RPBE run on diffusion of the Ti self-interstitial along the Σ5 (310)[001] symmetric tilt grain boundary in rock-salt TiN (remark: not checked against measurements) finished: segregation energy relative to the same defect in bulk TiN (negative = favourable) = -7.31 eV